Simulation summary

With TASK, we obtain for the oxygen vacancy with an added nitrogen atom near the interface of monoclinic HfO2(001) deposited on amorphous SiO2 (0.8 Å into the monoclinic HfO2 from interface 2) (remark: one site in one model; the passivant doesn't stay bonded at the defect; the same calculation in HSE06 missed its lab check) a transition level above valence band of monoclinic HfO2 (+4/+3) of 0.22 eV.